Simulation summary

NH2 adsorbed on bare 4H-SiC(11-20), coverage 0.93 per nm², intact by RPBE-D3//r²SCAN+rVV10 (remark: the same calculation in r2SCAN+rVV10 missed its lab check) → adsorption energy (negative if bound) -3.19 eV
reaction Si2H6* → SiH3SiH2* + H* on Si-terminated CoSi2(111) precovered with 2.7 Me-amd per nm², 1.49 nm² cell, Me-amd: N,N'-dimethylacetamidinate by harmonic transition-state theory on RPBE//rev-vdW-DF2 (remark: the layer has a lower arrangement that the search missed) → log10 of the forward rate constant in s⁻¹ (200 °C) -3.1, log10 of the forward rate constant in s⁻¹ (300 °C) -0.5, log10 of the forward rate constant in s⁻¹ (400 °C) 1.3, log10 of the reaction probability per collision from the gas (300 °C, if the layer doesn't block it) -14.5
gas-phase protolysis MoHCp(CO)3 + N2H4 → MoH(NH2NH)(CO)3 + CpH by PW6B95-D3(BJ)//ωB97X-D3(BJ) (remark: the same calculation in ωB97M-V missed its lab check on transition metals' reaction enthalpies) → reaction enthalpy at 298 K 154.8 kJ/mol
the gas-phase protolysis MoCl3I + HI → MoCl2I2 + HCl by transition-state theory with Eckart tunneling on CCSD(T)//ωB97X-D3(BJ) (remark: the same calculation in ωB97M-V missed its lab check on rates; part of the path wasn't followed, so the barrier may be higher; its basis overbinds saddles with such heavy atoms, so the barrier is probably too low) → log10 of the rate constant in cm³ molecule⁻¹ s⁻¹ (100 °C, high-pressure limit) -19.6, log10 of the rate constant in cm³ molecule⁻¹ s⁻¹ (200 °C, high-pressure limit) -18.3, log10 of the rate constant in cm³ molecule⁻¹ s⁻¹ (300 °C, high-pressure limit) -17.4, log10 of the rate constant in cm³ molecule⁻¹ s⁻¹ (400 °C, high-pressure limit) -16.8
layered hexagonal (held flat) GaN with Ca on 8.33% of the cation sites and Hf on 8.33% of the cation sites, clamped to the wurtzite phase's (0001) plane at +2% biaxial strain, one quasi-random Ga40Ca4Hf4N48 cell by HSE06 on r²SCAN+rVV10 geometries (remark: not checked against measurements) → highest filled level relative to the wurtzite film's (aligned at the anions) 0.47 eV, lowest empty level relative to the wurtzite film's (aligned at the anions) 0.25 eV
β-trisilicon tetranitride (P6₃/m), substitutional silver on the silicon site (Ag_Si), charge +1, spin 2, about Cs symmetry, nucleus: Si with 4 N at 1.71 to 1.74 Å, 4.14 Å from the atom with the most spin, mean of 2 alike by HSE (remark: the ground state is unsure; the isotropic part lacks core polarization) → principal ²⁹Si hyperfine value (smallest in size) 4.69 MHz, principal ²⁹Si hyperfine value (middle in size) 5.39 MHz, principal ²⁹Si hyperfine value (largest in size) 5.74 MHz
rutile germanium(IV) oxide (P4₂/mnm), substitutional platinum on the germanium site (Pt_Ge) by HSE → zero phonon line (electron capture at charge +1) 3.28 eV, relaxation energy (electron capture at charge +1) 0.72 eV, mean phonon energy (electron capture at charge +1) 92 meV, lower bound on the Huang Rhys factor (electron capture at charge +1) 7.9, classical barrier to nonradiative capture (electron capture at charge +1) 2.27 eV, emission peak if radiative (electron capture at charge +1) 2.56 eV
ordered Hf₀.₅Zr₀.₅O₂ (Pc), hydrogen-tungsten pair (Hᵢ–W_Hf), net spin moment: 1 μB for charge -2, 0 μB for charge -3, metastable defect configuration for charge -2 by r²SCAN (remark: the host also self-traps holes; such values missed their lab check) → emission width at 0 K (hole capture at charge -3) 0.45 eV